Formula	Case	Functional	Remark	Te 3d core-level shift with respect to Te_As in the +1 charge state [eV]	Initial-state Te 3d binding-energy shift with respect to the Te_As defect with charge +1 [eV]	Core-hole screening contribution to the Te 3d binding-energy shift with respect to substitutional Te_As with charge +1 [eV]
cubic aluminum arsenide	As-site vacancy adjacent to Te on the As site (V_As–Te_As), charge 0, atom: Te with 4 Al at 2.67 to 3.10 Å, part of the defect	r2SCAN ΔSCF	such values missed their lab check, which had only other elements; one k-point can split like atoms by about 0.3 eV	-0.57	-0.48	-0.09